Computed values

With r2SCAN, we obtain for MgCu2-type ZrW2 an average Bader charge of Zr of 1.54 e and an average Bader charge of W of -0.77 e.